Ta(NH₃)I₃* dissociation into TaI₃* + NH₃* on the nitrogen-terminated (101̄1) surface of ε-TaN; rev-vdW-DF2 (remark: this method puts whole depositions too far uphill); reaction energy (each species adsorbed separately): -0.75 eV
gas-phase reaction Hf(MeCp)2(CH3)2 + cyclo[OSiH2OSiH2OSiH2] → Hf(OSiH2OSiH2OSiH2CH3)(MeCp)2(CH3), second reactant: a molecular model of a siloxane ring of three Si; surface modeled: silica; ωB97M-V//ωB97X-D3(BJ); Eckart tunneling factor at the highest transition state (100 °C): 1; Eckart tunneling factor at the highest transition state (200 °C): 1; Eckart tunneling factor at the highest transition state (300 °C): 1; Eckart tunneling factor at the highest transition state (400 °C): 1
thallium solute at the Σ7 CSL symmetric tilt boundary (321)[1̄11] in fcc gold, X_Au substitutional at the GB, distance to GB plane 2.0 Å, one X atom per 0.95 nm²; r²SCAN (remark: this method missed its lab check); segregation energy from a substitutional site in bulk Au (negative if bound): -0.36 eV
wurtzite-structure AlN with 33.3% of its cation sites occupied by La, (0001) film, εxx = εyy = +3%, single SQS cell (Al₃₂La₁₆N₄₈); GGA-PBEsol (remark: not checked against measurements); static permittivity perpendicular to c (at fixed strain): 17.59; static permittivity along c (at fixed strain): 19.93
anatase TiO2 in I41/amd, Mg on Ti's site, charge -1, spin 1/2, about C2v symmetry, nucleus: Ti with 6 O at 1.84 to 2.07 Å, 2.07 Å from the atom with the most spin, mean of 2 alike; HSE06 (remark: this charge is never the stable one); isotropic ⁴⁷Ti hyperfine coupling a: 3.35 MHz; axial ⁴⁷Ti hyperfine coupling b (A∥ = a + 2b): -0.19 MHz; quadrupole coupling eQVzz/h of ⁴⁷Ti: 17.5 MHz; field-gradient asymmetry η: 0.49; net spin on the atom (in its Voronoi cell): -0.023 electrons; net s spin on the atom (in its PAW sphere): -0.001 electrons
isolated neutral Co–Pt atom pair, most stable electronic state found within the spin-unrestricted approach; scalar-relativistic r2SCAN (remark: spin-contaminated, so the true ground state's may differ); net number of unpaired spins (0.6 Å apart): 1
Cr_Zr in free-standing monolayer 1T-ZrSe₂; HSE06 (remark: a shallow level, mostly set by the cell's size; depends on the cell's size; such values missed their lab check); transition level above valence band (0/-1): 0.19 eV; transition level below conduction band (0/-1): 1.01 eV; transition level relative to the vacuum level (0/-1): -5.99 eV
gaseous MnOF2⁻, anion of: difluorooxomanganese; ωB97M-V//ωB97X-D3(BJ); ground-state spin multiplicity: 5
Cu(dmap)2 adsorbed on Al-terminated θ-CuAl2(001), dmap: 1-dimethylamino-2-propoxide; optB88-vdW//rev-vdW-DF2 (remark: the same calculation in rev-vdW-DF2 missed its lab check); adsorption energy (negative if bound): -4.84 eV; formation energy (against Cu(s), CH4(g), H2O(g), NH3(g) and H2(g)): 5.45 eV
dissociative electron capture by gaseous MoHCl to give MoH + Cl⁻; r2SCAN-D4//ωB97X-D3(BJ) (remark: not checked against measurements); thermochemical threshold energy at 0 K: 0.34 eV
gas-phase reaction between MoOF₄ and SiH₄ yielding the addition product MoH(SiH₃O)F₄; transition-state theory with Eckart tunneling on ωB97M-V//ωB97X-D3(BJ) (remark: not checked against measurements; may be far slower at low pressure); log10 of the rate constant in cm³ molecule⁻¹ s⁻¹ (100 °C, high-pressure limit): -32.7; log10 of the rate constant in cm³ molecule⁻¹ s⁻¹ (200 °C, high-pressure limit): -28.5; log10 of the rate constant in cm³ molecule⁻¹ s⁻¹ (300 °C, high-pressure limit): -25.7; log10 of the rate constant in cm³ molecule⁻¹ s⁻¹ (400 °C, high-pressure limit): -23.7
Ge(100)-(2×1):H with one H bonded to each Ge of every dimer, band of the Ge-H stretch of GeH bonded to three Ge (2 modes per cell) at the reacting site before the step Ge-H* + HfCl4 → Ge-HfCl3* + HCl, 1.3 nm² per periodic cell; r2SCAN+rVV10; mean length of the stretching bonds: 1.541 Å; Cartesian force constant between the bond's two atoms (along the bond): 15.0 eV/Å²
S-for-Al substitution at the Σ5 (210)[001] symmetric tilt grain boundary in NiAl of CsCl type, optimal segregation site, A = 0.73 nm² per solute atom; r²SCAN; shortest S-Ni distance from the solute: 2.22 Å; shortest S-Al distance from the solute: 2.80 Å; Bader charge of the S solute: -0.80 e; Voronoi volume of the S solute: 12.9 Å³
breaking of the Si-N bond of the SiN_x model cluster Si(NH₂)₃-N(SiH₃)₂ by the HF/H₃O⁺ pair in water, 3 additional explicit water molecules, 1 M preassociated etchant, associative pathway; r2SCAN-D4/SMD//B3LYP-D4 (remark: this method missed its lab check; probably overstates the barrier, as another protonated group would leave first; ωB97M-V's Si-N barriers are far below those from measured etch rates); Gibbs energy barrier at 25 °C (largest rise from the reactants or any minimum reached first): 75.1 kJ/mol; log10 of the Eyring rate per bond in s⁻¹ (25 °C, 1 mol/L of preassociated etchant): -0.4
gas-phase dissociative ionization e⁻ + TeEtCl → TeCl⁺ + C2H5 + 2 e⁻; PBE0-D3(BJ)//ωB97X-D3(BJ) (remark: not checked against measurements); thermochemical threshold energy at 0 K: 10.98 eV
La,Si-codoped m-Hf₀.₅Zr₀.₅O₂ (P21/c), 6.25% La and 3.12% Si per cation site, compensating V_O on 1.56% of O sites, zero external stress, random alloy modelled by one Zr₁₅Hf₁₄La₂SiO₆₃ SQS; GGA-PBEsol; mean static permittivity (at fixed strain): 20.2; lowest principal static permittivity (at fixed strain): 16.9; middle principal static permittivity (at fixed strain): 20.6; highest principal static permittivity (at fixed strain): 23.0